Simulation summary

When Sr2Pt3InGe4 (space group P-4m2, tetragonal) is calculated with AM05, the near-Fermi-level density of states (DOS, window half-width ≈ 0.4 eV) is 0.414 states/eV per atom.
We ran HISS on a neutral calcium vacancy (6-fold site) in Ca2RhGeSn (space group C2/m, monoclinic) (periodic cell with 30 atoms) and found that its near-Fermi-level density of states (DOS, window half-width ≈ 0.4 eV) is 0.344 states/eV per atom.
We ran DFT-PBEsol on a neutral ruthenium vacancy in HfRu3C (space group Pm-3m, cubic) (periodic cell with 40 atoms) and found that its near-Fermi-level density of states (DOS, window half-width ≈ 0.4 eV) is 0.363 states/eV per atom.
We ran r2SCAN+SOC on a neutral zinc vacancy in Zr2RuZn3 (space group R-3m, rhombohedral) (periodic cell with 24 atoms) and found that its near-Fermi-level density of states (DOS, window half-width ≈ 0.4 eV) is 0.843 states/eV per atom.
When substitutional nickel on the cobalt site in Heusler NbCo2Al (space group Fm-3m, cubic) (1 of 16 replaced) is calculated with DFT-r2SCAN, the near-Fermi-level density of states (DOS, window half-width ≈ 0.4 eV) is 0.210 states/eV per atom, the spin polarization around the Fermi energy is 81.84 %, the net spin magnetic moment per cell is 17 μ_B and the largest local spin magnetic moment μ_spin is 1.292 μ_B.
We ran HSE12s on LiMn3Pt4Sn4 (space group P-43m, cubic) and found that its near-Fermi-level density of states (DOS, window half-width ≈ 0.4 eV) is 0.414 states/eV per atom, its spin polarization around the Fermi energy is -11.23 %, its largest local spin magnetic moment μ_spin is 4.584 μ_B and its mixing energy relative to LiPtSn and MnPtSn in the F-43m structure is 6.464 meV atom⁻¹.
When a neutral selenium vacancy (site 3 of 9) in ordered PtSe1.8Te0.2 (space group P3m1, trigonal) (periodic cell with 45 atoms) is calculated with HSE12s, the near-Fermi-level density of states (DOS, window half-width ≈ 0.4 eV) is 0.163 states/eV per atom.
We ran OFR2 on tetragonal Pt2Si and found that its near-Fermi-level density of states (DOS, window half-width ≈ 0.4 eV) is 0.266 states/eV per atom.
We ran HISS on K3Na3Nb8P5O35 (space group R32) and found that its near-Fermi-level density of states (DOS, window half-width ≈ 0.4 eV) is 0.113 states/eV per atom.
We ran DFT-r2SCAN on substitutional aluminum on the zinc site (4-fold site) in ThZn4 (space group I4/mmm, tetragonal) (1 of 20 replaced) and found that its near-Fermi-level density of states (DOS, window half-width ≈ 0.4 eV) is 0.466 states/eV per atom.
When La2Au3Cu (space group Pmm2, orthorhombic) is calculated with optB88-vdW, the near-Fermi-level density of states (DOS, window half-width ≈ 0.4 eV) is 0.699 states/eV per atom.
We ran DFT-r2SCAN on Al4N2PAs (space group R3m, rhombohedral) and found that its near-Fermi-level density of states (DOS, window half-width ≈ 0.4 eV) is 0.074 states/eV per atom.
We ran DFT-PBEsol on Ta3AlC (space group Cmcm) and found that its near-Fermi-level density of states (DOS, window half-width ≈ 0.4 eV) is 0.386 states/eV per atom, its shear modulus (VRH average) is 102.8 GPa, its VRH-averaged elastic modulus E is 266.4 GPa and its VRH Poisson's ratio is 0.296.
We ran r2SCAN+SOC on a neutral Ag vacancy (site 1 of 3) in Ba2Ag4Zn3Ga (space group P-4m2) (30-atom cell) and found that its near-Fermi-level density of states (DOS, window half-width ≈ 0.4 eV) is 0.521 states/eV per atom.
When a neutral zirconium vacancy in Sc2ZrS3 (space group P63/mmc, hexagonal) (periodic cell with 36 atoms) is calculated with optPBE-vdW, the near-Fermi-level density of states (DOS, window half-width ≈ 0.4 eV) is 0.517 states/eV per atom.
When Si substituting for Sb in GaAlSb2 (space group C222) (1 in 16) is calculated with DFT (LDA), the near-Fermi-level density of states (DOS, window half-width ≈ 0.4 eV) is 0.358 states/eV per atom.
When Mn substituting for Ir in MoIr3 (space group P63/mmc) (1 in 18) is calculated with DFT-r2SCAN, the near-Fermi-level density of states (DOS, window half-width ≈ 0.4 eV) is 0.553 states/eV per atom.
We ran MS-PBEl on MnRu7Si4 (space group Cm) (close pair) and found that its near-Fermi-level density of states (DOS, window half-width ≈ 0.4 eV) is 0.695 states/eV per atom, its spin polarization around the Fermi energy is -2.02 %, its net spin magnetic moment per cell is 5.359 μ_B and its largest local spin magnetic moment μ_spin is 2.853 μ_B.
When Ca2Rh2SnSiN2 (space group P21/m, monoclinic) is calculated with DFT-HSE06, the near-Fermi-level density of states (DOS, window half-width ≈ 0.4 eV) is 0.144 states/eV per atom.
We ran DFT-HSE06 on neutral strontium on the barium site in BaSr2Cu (space group R3m, rhombohedral) (periodic cell with 28 atoms) and found that its near-Fermi-level density of states (DOS, window half-width ≈ 0.4 eV) is 0.890 states/eV per atom.
When a neutral phosphorus vacancy (4-fold site) in Ca2MgPt7P3 (space group I-4m2, tetragonal) (periodic cell with 26 atoms) is calculated with DFT-HSE06, the near-Fermi-level density of states (DOS, window half-width ≈ 0.4 eV) is 0.242 states/eV per atom.
When substitutional lead on the molybdenum site (site 4 of 4) in Mo15Co (space group Pm-3m, cubic) (1 of 30 replaced) is calculated with DFT-PBEsol, the near-Fermi-level density of states (DOS, window half-width ≈ 0.4 eV) is 0.757 states/eV per atom, the spin polarization around the Fermi energy is -3.04 %, the net spin magnetic moment per cell is 3.029 μ_B and the largest local spin magnetic moment μ_spin is 1.442 μ_B.
When substitutional antimony on the bismuth site in Sr2In2Bi2As (space group C2/m, monoclinic) (1 of 8 replaced) is calculated with DFT-r2SCAN, the near-Fermi-level density of states (DOS, window half-width ≈ 0.4 eV) is 0.300 states/eV per atom.
When delta-Ni5Ga3 is calculated with DFT-HSE06, the near-Fermi-level density of states (DOS, window half-width ≈ 0.4 eV) is 0.312 states/eV per atom.